Q: What does r²SCAN ΔSCF give for a Ga atom (with a share of the trapped electrons; neighbours O at 1.87, 1.88 and 1.92 Å; nearest metal Ga at 2.57 Å; 1.5 Å from the defect) at an O vacancy (charge 0; the missing O was bonded to 2 Ga and 2 Zn; nearest metals Ga at 1.5 Å, Ga at 1.6 Å, Zn at 2.5 Å, Zn at 3.3 Å and Zn at 3.6 Å) in InGaZnO4 (amorphous, low density, 5.24 g/cm³) (remark: not checked against measurements; a learned potential made the glass)?
A: The core-level Ga 2p binding-energy shift (relative to its element's mean in the defect-free film) is -0.48 eV.